Computed values

Calculations on HfZr2SiO8 (#12) (uniaxial strain ∥ [100]: -3%) with MS2 yield a harmonic mean of the directional hole effective masses of 2.793 m_e, an elastic strain energy of 4.654 meV/atom and an axial stress under uniaxial loading (tensile positive) of -4.392 GPa.

With PBE, we obtain for In2Ga2AlP5 (R3m) a harmonic mean of the directional hole effective masses of 0.198 m_e.

Calculations on YGaAl2N4 (#12) (uniaxial strain ∥ [100]: -1%) with LAK (remark: doubtful: it relaxed to a cell whose proportions differ from the given one's by over 8%) yield a harmonic mean of the directional hole effective masses of 0.491 m_e, an elastic strain energy of 1.288 meV/atom and an axial stress under uniaxial loading (tensile positive) of -3.615 GPa.

With PBEsol, we obtain for Li4SrSe2I2 (#123) (ε = +2% along [110], all other strain components zero) a harmonic mean of the directional hole effective masses of 0.674 m_e, an elastic strain energy of 1.611 meV/atom and an axial stress under uniaxial loading (tensile positive) of 0.947 GPa.

With r2SCAN, we obtain for Cd4ZnHgTe6 (#6) (ε = +2.25% along [010], all other strain components zero) a harmonic mean of the directional hole effective masses of 0.179 m_e, an elastic strain energy of 3.087 meV/atom and an axial stress under uniaxial loading (tensile positive) of 1.401 GPa.

With PBE, we obtain for defect chalcopyrite CdGa2Se4 a harmonic mean of the directional hole effective masses of 0.314 m_e.

With PBE, we obtain for CaSrHf2O6 (Pmm2) (remark: doubtful) a harmonic mean of the directional hole effective masses of 1.903 m_e.

Calculations on NaBaHfBiO6 (#216) (uniaxial strain ∥ [110]: -2.25%) with PBE (remark: doubtful) yield a harmonic mean of the directional hole effective masses of 1.529 m_e.

Calculations on ScPb2NbO6 (#25) with LDA (remark: doubtful) yield a harmonic mean of the directional hole effective masses of 0.586 m_e.

Calculations on SiGe5N8 (#6) with PBEsol (remark: doubtful) yield a harmonic mean of the directional hole effective masses of 7.183 m_e.

Calculations on AgGaSeS (#24) (biaxially strained by -3% in the (001) plane, cell otherwise fixed) with r2SCAN yield a harmonic mean of the directional hole effective masses of 0.432 m_e and a mean in-plane normal stress in the tension-positive convention of -4.784 GPa.

Calculations on Cu2InAlO4 (#10) with LDA+U (remark: doubtful) yield a harmonic mean of the directional hole effective masses of 2.678 m_e.

Calculations on Ge4SSe3 (#6) (ε = +1% along [010], all other strain components zero) with PBE (remark: doubtful) yield a harmonic mean of the directional hole effective masses of 0.571 m_e.

Calculations on InAlPAs (#25) with PBEsol yield a harmonic mean of the directional hole effective masses of 0.180 m_e.

With r²SCAN+rVV10, we obtain for Mg4Sn2SiGeO12 (#146) (remark: doubtful) a harmonic mean of the directional hole effective masses of 2.341 m_e.

With PBE, we obtain for Cs5SrCaP3 (#119) a harmonic mean of the directional hole effective masses of 0.670 m_e.

Calculations on HfZrTi2O8 (#6) (sheared by +4.5% between the [100] and [010] axes) with PBE (remark: doubtful) yield a harmonic mean of the directional hole effective masses of 5.518 m_e.

Calculations on GaAl6N7 (R3m) (at 5 GPa) with PBE+D3 yield a harmonic mean of the directional hole effective masses of 0.762 m_e.

Calculations on cubic RbGeBr3 (Pm-3m) with WC (remark: doubtful: the gap is so narrow that the bands may be inverted) yield a harmonic mean of the directional hole effective masses of 0.025 m_e.

With LDA+U, we obtain for BaPbSn2O6 (#123) (remark: doubtful) a harmonic mean of the directional hole effective masses of 1.380 m_e.

With PBEsol, we obtain for SrAl2ZrO6 (#44) (under an applied pressure of 6 GPa) (remark: doubtful) a harmonic mean of the directional hole effective masses of 1.315 m_e.

Calculations on MgCd4ZnTe6 (#8) (biaxially strained by +1% in the (001) plane, cell otherwise fixed) with LDA yield a harmonic mean of the directional hole effective masses of 0.165 m_e.

With PBE, we obtain for PtPdSe2S2 (#14) (under biaxial strain of +0.8% in the (001) plane) (remark: doubtful: it relaxed to a cell whose proportions differ from the given one's by over 8%) a harmonic mean of the directional hole effective masses of 1.216 m_e, an elastic strain energy of 0.853 meV/atom and a mean in-plane normal stress in the tension-positive convention of 0.711 GPa.

With PBE, we obtain for SbPbPO6 (#149) (constrained to the SbPbAsO6 lattice) a harmonic mean of the directional hole effective masses of 0.752 m_e.